compound  symmetry  theory  result
Cs2TlInF6  Fm-3m  r2SCAN meta-GGA  mean atomic volume 21.1 Å3/atom
SrNiP  P-6m2  PBEsol+DMFT  largest lasting magnetic moment of any d shell in the paramagnetic regime 0.118 μB; maximum instantaneous local moment of a d shell 0.959 μB; mass enhancement m*/m 1.402